Calculated properties

[r2SCAN meta-GGA] Ag2CaSiSe2S2 (C2, #5): directionally averaged hole effective mass (harmonic mean) = 0.376 m0, ω_max(Γ) of the simulation cell = 507.9 cm^-1, enthalpy of mixing ΔH_mix from the I222 end members CaAg2SiSe4 and CaAg2SiS4 = 5.206 meV per atom